Calculated properties

crystal & system & functional & remark & ¹⁷O quadrupole coupling constant (C_Q) [MHz] \\
\hline
InGaZnO4 (amorphous, low density, 5.53 g/cm³) & O atom (bonded to 1 In, 1 Ga and 1 Zn; 3.77 Å from the defect) at an O vacancy (charge +2; the missing O was bonded to 3 In and 1 Ga; nearest metals Ga at 2.1 Å, In at 2.4 Å, In at 2.4 Å, In at 2.6 Å and In at 3.1 Å) & HSE06 on r2SCAN geometries & such values missed their lab check; a learned potential made the glass & 5.71 \\